r²SCAN gives Ca3SiO5 [P63mc] a field gradient Vzz (Ca) of -3.09 ×10²¹ V/m², a field gradient's asymmetry (Ca) of 0.56, a quadrupole coupling size (Ca) of 3.05 MHz, a highest NQR line (Ca) of 0.631 MHz, a field gradient Vzz (Si) of 0.49 ×10²¹ V/m² and a field gradient's asymmetry (Si) of 0.00. r²SCAN+rVV10 predicts that H1 Po2 Ta1 [R3m, no. 160] has a field gradient Vzz (Ta) of -9.95 ×10²¹ V/m², a field gradient's asymmetry (Ta) of 0.00, a quadrupole coupling size (Ta) of 763 MHz, a highest NQR line (Ta) of 163 MHz, a field gradient Vzz (H) of -0.43 ×10²¹ V/m² and a field gradient's asymmetry (H) of 0.00.